With r2SCAN meta-GGA, we obtain for Ti₃IrCo₂(101̄0) surface [No. 164] (7.3 Å thick) (remark: doubtful) a surface formation energy of 2.59 J/m².
Calculations on ordered In₀.₆Al₀.₄P₀.₆Sb₀.₄(010) surface [No. 8] (4.2 Å thick) with r2SCAN+rVV10+SOC (remark: doubtful: it includes the strain energy of another functional's geometry) yield a surface formation energy of 0.61 J/m².
With DFT (PBEsol), we obtain for FrCdI₃(001) surface [No. 12] (12.2 Å thick) a surface formation energy of 0.05 J/m².
Calculations on the (010) surface of W2Ga2Al7 [C2/m] (4.1 Å film) with r2SCAN meta-GGA yield a surface formation energy of 1.52 J/m².
With EAM (force field), we obtain for the (11-20) surface of Co3PdNi2 [P-6m2] (5.1 Å film) a surface formation energy of 1.99 J/m².
With HISS, we obtain for the (110) surface of FeRh2Al3 [P4/mmm] (8.3 Å film) (remark: doubtful: it includes the strain energy of another functional's geometry) a surface formation energy of 1.59 J/m².
Calculations on TiRuO₃(110) surface [No. 11] (10.8 Å thick) with HSE06 hybrid DFT yield a surface formation energy of 1.18 J/m².
Calculations on the (110) surface of MoIr2Al [P4/mmm] (4.0 Å film) with MS-PBEl (remark: doubtful: it includes the strain energy of another functional's geometry) yield a surface formation energy of 2.93 J/m².
Calculations on ScRh₄(110) surface [No. 87] (12.9 Å thick) with r2SCAN meta-GGA yield a surface formation energy of 2.66 J/m².
With DFT (PBEsol), we obtain for TiPdNiAl(110) surface [No. 216] (6.4 Å thick) a surface formation energy of 1.78 J/m².
With N12, we obtain for V₈Ru(101) surface [No. 139] (11.2 Å thick) (remark: doubtful: it includes the strain energy of another functional's geometry) a surface formation energy of 3.03 J/m².
With LAK, we obtain for the (100) surface of Sc2BiSbO8 [Cmmm] (10.0 Å film) (remark: doubtful: it includes the strain energy of another functional's geometry) a surface formation energy of 1.80 J/m².
Calculations on Co₂Pd(101̄0) surface [No. 189] (15.5 Å thick) with HSEsol (remark: doubtful: it includes the strain energy of another functional's geometry) yield a surface formation energy of 1.50 J/m².
With CHGNet 0.3.0 (machine-learned potential), we obtain for the (110) surface of TiTa2 [I4/mmm] (11.6 Å film) a surface formation energy of 1.66 J/m².
Calculations on the (10-10) surface of ZrPd4Al3 [R-3m] (3.8 Å film) with r2SCAN meta-GGA (remark: doubtful: it includes the strain energy of another functional's geometry) yield a surface formation energy of 1.69 J/m².
Calculations on the (110) surface of Ta2Ir2AlSb [I-42d] (8.6 Å film) with DFT (PBEsol) yield a surface formation energy of 2.36 J/m².
Calculations on BaCaCdAs₂(100) surface [No. 36] (6.6 Å thick) with r2SCAN+rVV10 yield a surface formation energy of 1.02 J/m².
With DFT-LDA, we obtain for CaAg₂Zn₂(100) surface [No. 139] (4.2 Å thick) (remark: doubtful: it includes the strain energy of another functional's geometry) a surface formation energy of 1.00 J/m².
Calculations on Zr₄In₂N(001) surface [No. 141] (13.8 Å thick) with r2SCAN meta-GGA yield a surface formation energy of 1.17 J/m².
With PET-OMat-S (machine-learned potential), we obtain for Ni₂Cu₇(101̄0) surface [No. 162] (15.0 Å thick) a surface formation energy of 1.93 J/m².
With r2SCAN meta-GGA, we obtain for the (11-20) surface of Co2AgCu [R-3m] (5.2 Å film) a surface formation energy of 1.56 J/m².
With PET-OMAD-S+D3(BJ) (machine-learned potential), we obtain for BeCd₄SSe₄(112̄0) surface [No. 160] (4.1 Å thick) a surface formation energy of 0.47 J/m².
Calculations on the (110) surface of Fe4PdNi5 [Pmmm] (4.1 Å film) with DFT (PBEsol) yield a surface formation energy of 2.27 J/m².
Calculations on Mg₂PtAl(0001) surface [No. 194] (12.9 Å thick) with HSE12 (remark: doubtful: it includes the strain energy of another functional's geometry) yield a surface formation energy of 0.86 J/m².
With r2SCAN meta-GGA, we obtain for AuAsTe(110) surface [No. 14] (8.4 Å thick) a surface formation energy of 0.44 J/m².
With optB88-vdW, we obtain for Nb₈Mn(100) surface [No. 139] (4.8 Å thick) (remark: doubtful: it includes the strain energy of another functional's geometry) a surface formation energy of 2.58 J/m².
Calculations on YFe₄Si₂(100) surface [No. 136] (7.0 Å thick) with r2SCAN meta-GGA (remark: doubtful) yield a surface formation energy of 2.18 J/m².
Calculations on the (10-10) surface of CsMgBr3 [P63/mmc] (19.6 Å film) with r2SCAN meta-GGA yield a surface formation energy of 0.11 J/m².
Calculations on CsRbPdS₂(100) surface [No. 44] (11.0 Å thick) with HSE06 hybrid DFT yield a surface formation energy of 0.61 J/m².
With HSE03, we obtain for RuRh₅Al₆(001) surface [No. 71] (12.6 Å thick) (remark: doubtful: it includes the strain energy of another functional's geometry) a surface formation energy of 2.26 J/m².
With r2SCAN meta-GGA, we obtain for MgCu₃Zn₂(101̄0) surface [No. 194] (3.6 Å thick) a surface formation energy of 1.45 J/m².
Calculations on Mg₃SeTe₂(010) surface [No. 9] (13.3 Å thick) with r2SCAN meta-GGA yield a surface formation energy of 0.44 J/m².